Task: estimate the Meep, on r2SCAN+U with the gap of HSE06 result for Mo4O11F (Pc, No. 7) (gap: HSE06, wavelength: 281, period: 113, width: 34, height: 170).
Answer: wire-grid extinction ratio at 281 nm 39.4 dB and wire-grid transmittance at 281 nm 40 %

Task: estimate the DFT (r2SCAN) result for TaMnCo6 (Fm-3m).
Answer: magnetic moment 1.45 μB/atom

Task: estimate the DFT (r2SCAN) result for Sc2TiS5 (C2, No. 5).
Answer: computed band gap 1.13 eV

Q: What does DFT (r2SCAN) give for FeCoPt (I4mm, No. 107)?
A: The shear modulus is 79 GPa and the Young's modulus is 211 GPa.

Task: estimate the DFT (PBEsol) result for Zr3NbPd2N (Fd-3m, No. 227).
Answer: shear modulus 60 GPa and Young's modulus 164 GPa

Q: What does DFT (r2SCAN) give for a (20-21)-oriented surface of Mn3Bi2Sb (P63/mmc, No. 194)?
A: The surface energy is 0.71 J/m2.

Q: What does r2SCAN+rVV10 give for WNF (P63mc)?
A: The formation energy is -0.93 eV/atom.

Q: What does hybrid DFT (HSE06) give for Mg2SnTa2O9 (C2/c, No. 15)?
A: The volume is 11.5 Å³/atom.

Q: What does strained cells' levels (r2SCAN, without spin-orbit coupling) give for RbTlCu2O2 (P-4m2, No. 115) (temperature: 300, bands: hse06, carriers: holes, doping: 19)?
A: The holes' deformation potential is 0.7 eV.

Q: What does DFT (r2SCAN) give for Ir5Al3 (P4/mmm)?
A: The shear modulus is 114 GPa and the Young's modulus is 301 GPa.

Q: What does DFT (r2SCAN) give for MoO3 (P212121, No. 19)?
A: The magnetic moment is 0.00 μB/atom.

Q: What does BSE on r2SCAN give for 2H-MoS2 (P63/mmc, No. 194)?
A: The linear dichroism of the S K edge is 0.38 Mb and the depth of the S K edge's first peak under the conduction band by the Bethe-Salpeter equation is 0.2 eV.

Task: estimate the DFT (r2SCAN) result for Na2GeS3 (Aea2).
Answer: density 2.54 g/cm³, energy above competing phases -9 meV/atom and cohesive energy 3.47 eV/atom
As measured, Na2GeS3 (monoclinic, P21/c) has a density of 2.51 g/cm³.

Task: estimate the r2SCAN+U result for BaCa2WO6 (R3, No. 146).
Answer: volume 14.2 Å³/atom

Task: estimate the r2SCAN+rVV10 result for TlBiS4 (P4/nbm).
Answer: magnetic moment 0.00 μB/atom

Q: What does r2SCAN+rVV10 give for NaCaSnTaN4 (R3m, No. 160)?
A: The formation energy is -0.84 eV/atom.